First-principles data

GaB2P2Sb in P3m1 was studied in vdW-DF3-opt1, where its volume equals 16.6 Å³ per atom.